Calculated properties

| Crystal | Space group | Functional | Result |
|---|---|---|---|
| antifluorite Ir2P | - | PBEsol with spin–orbit coupling | resistivity rise at 300 K 0.37 % per K; resistivity at 77 K 0.95 μΩ cm; resistivity of 8nm wire along best of three axes at 300 K 17 μΩ cm; current weighted mean free path at 300 K 16 nm; Drude lifetime at 300 K 15 fs; electronic thermal conductivity by Wiedemann Franz at 300 K 120 W/(m K) |
| Pt5ScSi | #123 | r2SCAN | resistivity rise at 300 K 0.36 % per K; resistivity at 77 K 1.7 μΩ cm; resistivity of 8nm wire along best of three axes at 300 K 23 μΩ cm; current weighted mean free path at 300 K 23 nm; Drude lifetime at 300 K 25 fs; electronic thermal conductivity by Wiedemann Franz at 300 K 76 W/(m K) |
| CoSn-type InNi | - | r2SCAN | resistivity rise at 300 K 0.36 % per K; resistivity at 77 K 1.3 μΩ cm; resistivity of 8nm wire along best of three axes at 300 K 8.4 μΩ cm; current weighted mean free path at 300 K 17 nm; Drude lifetime at 300 K 22 fs; electronic thermal conductivity by Wiedemann Franz at 300 K 89 W/(m K) |
| ZrMoN | P4/nmm | r2SCAN | resistivity rise at 300 K 0.42 % per K; resistivity at 77 K 1.7 μΩ cm; resistivity of 8nm wire along best of three axes at 300 K 36 μΩ cm; current weighted mean free path at 300 K 7.2 nm; Drude lifetime at 300 K 10 fs; electronic thermal conductivity by Wiedemann Franz at 300 K 38 W/(m K) |
| Mg2BaGe2 | #139 | r2SCAN | resistivity rise at 300 K 0.35 % per K; resistivity at 77 K 12 μΩ cm; current weighted mean free path at 300 K 11 nm; Drude lifetime at 300 K 20 fs; electronic thermal conductivity by Wiedemann Franz at 300 K 11 W/(m K); plasma energy 1.9 eV |
| CsCl-type RuSi | - | r2SCAN | resistivity rise at 300 K 0.38 % per K; resistivity at 77 K 0.63 μΩ cm; resistivity of 8nm wire along best of three axes at 300 K 25 μΩ cm; current weighted mean free path at 300 K 44 nm; Drude lifetime at 300 K 33 fs; electronic thermal conductivity by Wiedemann Franz at 300 K 160 W/(m K) |
| InAuTi4N2 | #187 | r2SCAN | resistivity rise at 300 K 0.41 % per K; resistivity at 77 K 4.5 μΩ cm; resistivity of 8nm wire along best of three axes at 300 K 43 μΩ cm; current weighted mean free path at 300 K 5.1 nm; Drude lifetime at 300 K 12 fs; electronic thermal conductivity by Wiedemann Franz at 300 K 19 W/(m K) |
| CuScSi | #62 | r2SCAN | resistivity rise at 300 K 0.39 % per K; resistivity at 77 K 5.6 μΩ cm; resistivity of 8nm wire along best of three axes at 300 K 72 μΩ cm; current weighted mean free path at 300 K 7.5 nm; Drude lifetime at 300 K 23 fs; electronic thermal conductivity by Wiedemann Franz at 300 K 15 W/(m K) |
| Au3Cu | #221 | PBEsol with spin–orbit coupling | resistivity rise at 300 K 0.34 % per K; resistivity at 77 K 1.3 μΩ cm; resistivity of 8nm wire along best of three axes at 300 K 22 μΩ cm; current weighted mean free path at 300 K 23 nm; Drude lifetime at 300 K 20 fs; electronic thermal conductivity by Wiedemann Franz at 300 K 120 W/(m K) |
| NbMoNi6 | Pmm2 | r2SCAN | resistivity rise at 300 K 0.38 % per K; resistivity at 77 K 3.3 μΩ cm; resistivity of 8nm wire along best of three axes at 300 K 22 μΩ cm; current weighted mean free path at 300 K 6.1 nm; Drude lifetime at 300 K 17 fs; electronic thermal conductivity by Wiedemann Franz at 300 K 26 W/(m K) |
| CsCl-type OsZr | - | PBEsol with spin–orbit coupling | resistivity rise at 300 K 0.37 % per K; resistivity at 77 K 0.61 μΩ cm; resistivity of 8nm wire along best of three axes at 300 K 26 μΩ cm; current weighted mean free path at 300 K 46 nm; Drude lifetime at 300 K 45 fs; electronic thermal conductivity by Wiedemann Franz at 300 K 160 W/(m K) |
| Hf4AlSnC2 | P-6m2 | PBEsol with spin–orbit coupling | resistivity rise at 300 K 0.39 % per K; resistivity at 77 K 2.4 μΩ cm; resistivity of 8nm wire along best of three axes at 300 K 27 μΩ cm; current weighted mean free path at 300 K 12 nm; Drude lifetime at 300 K 18 fs; electronic thermal conductivity by Wiedemann Franz at 300 K 43 W/(m K) |
| PbLa3C | #221 | r2SCAN | resistivity rise at 300 K 0.36 % per K; resistivity at 77 K 17 μΩ cm; resistivity of 8nm wire along best of three axes at 300 K 120 μΩ cm; current weighted mean free path at 300 K 2.8 nm; Drude lifetime at 300 K 5.8 fs; electronic thermal conductivity by Wiedemann Franz at 300 K 7.6 W/(m K) |
| Zr2InN | P63/mmc | r2SCAN | resistivity rise at 300 K 0.39 % per K; resistivity at 77 K 4.0 μΩ cm; resistivity of 8nm wire along best of three axes at 300 K 48 μΩ cm; current weighted mean free path at 300 K 6.6 nm; Drude lifetime at 300 K 11 fs; electronic thermal conductivity by Wiedemann Franz at 300 K 23 W/(m K) |
| Sr2Sn2AsP | P4mm | PBEsol with spin–orbit coupling | resistivity rise at 300 K 0.34 % per K; resistivity at 77 K 8.5 μΩ cm; resistivity of 8nm wire along best of three axes at 300 K 57 μΩ cm; current weighted mean free path at 300 K 7.0 nm; Drude lifetime at 300 K 7.8 fs; electronic thermal conductivity by Wiedemann Franz at 300 K 19 W/(m K) |